With DFT-HSE06, we obtain for the (001) surface of CrBr2 (P4_2/mnm) (5.6 Å film) (remark: doubtful: it includes the strain energy of another functional's geometry) a surface energy of 0.5 J/m².

Calculations on FeNiSe4 (P21/c) with MACE-MPA-0 (machine-learned potential) yield a volume of 17 Å³ per atom.

Calculations on the (101) surface of FeIn2Se4 (I-42m) (10.3 Å film) with DFT-r2SCAN yield a mean distance to the nearest neighbour of 2.462 Å, a distance between the film's outermost nuclei of 9.284 Å and a shortest distance between two atoms of 2.369 Å.

With DFT-r2SCAN, we obtain for a (001)-cut slab of HfCoAl2 (about 13 Å thick (on the ordered crystal's own axes), with In for the outermost Al) a density of states within about 0.2 eV of the Fermi level of 0.407 states/eV per atom.